First-principles data

| compound | symmetry | method | remark | calculated direct band gap [eV] |
|---|---|---|---|---|
| hexagonal samarium trihydride | No. 165 | HSE06 | 4f levels left out | 0.43 |